Simulation summary

CeNiSb2 (cerium nickel antimonide) (P4/nmm), (100) surface, 13.0-Å-thick slab | r²SCAN | density of electronic states g(E) within roughly 0.2 eV on either side of the Fermi level 1.334 states/eV per atom